| compound | symmetry | theory | RuAsS–RuSbS mixing energy (P21 endmembers as reference) [meV atom⁻¹] |
|---|---|---|---|
| triclinic As3Ru4S4Sb | #1 | DFT-HSE06 | 31.27 |